Simulation summary

Calculations on AsTeCl in P-3m1 with HISS yield a HISS-predicted energy gap of 2.18 eV and a theoretical HISS minimum direct gap minus fundamental gap of 0.06 eV. Calculations on Ni6Mn5P6 in I4/mmm with r2SCAN+rVV10 yield a net magnetization of 0.2 μB/atom. With r2SCAN+U, we obtain for ReNi3Li3O8 in R-3m a formation enthalpy of -1.7 eV per atom. Calculations on Al16Ba5S29 in P1 with HSEsol yield a net magnetization of 0.0 μB/atom. Calculations on ReMnI6 in P-62m with r2SCAN+U+rVV10 yield a maximum on-site magnetic moment of 4.50 μ_B, a μ0M of 0.00 T and a ferromagnetic stabilization energy relative to the lowest competing magnetic order of -68 meV per magnetic atom. With r2SCAN, we obtain for W2Sr3Li3N7 in R-3m a mean atomic volume of 18 Å^3/atom. With HSE06, we obtain for BaCdI4 in I41/a a theoretical band-gap energy of 3.5 eV. With r2SCAN+U, we obtain for FeS2O6F2 in P-1 a maximum on-site magnetic moment of 3.51 μ_B, a μ0M of 0.30 T and a ferromagnetic stabilization energy relative to the lowest competing magnetic order of 0.0 meV per magnetic atom. Calculations on Co4CaP3 in P4/mmm with r2SCAN yield a ρ of 5.97 g cm⁻³, a crystal binding energy relative to isolated atoms of 4.58 eV per atom and a density of states at the Fermi level of 0.381 per eV per atom. With HSE06, we obtain for Sc2RbF7 in P4/mmm a theoretical Eg (direct) of 8.71 eV and a ρ of 2.92 g cm⁻³. With r2SCAN, we obtain for CsCo2As2 in I4/mmm a formation enthalpy of -0.4 eV per atom. Calculations on AlGaLi2Te4 in I-4 with HSE06 yield a theoretical Eg (direct) of 2.95 eV. Experiment gives AlKO2 (Pbca) a formation enthalpy of -1141 kJ/mol (298 K). Calculations on AlKO2 in Pna21 with r2SCAN yield a formation enthalpy of -2.8 eV per atom. With HSE06, we obtain for LaPb2SbO6 in R3 a net magnetization of 0.0 μB/atom. Calculations on Pd4Gd in I4/m with r2SCAN yield a formation enthalpy of -0.6 eV per atom. With HSE06, we obtain for Mg3SiS4Br2 in Pnma a theoretical band-gap energy of 4.7 eV.